DFT results

With HSE06, we obtain for AgCNS in No. 58 a calculated min. direct gap of 3.474 eV.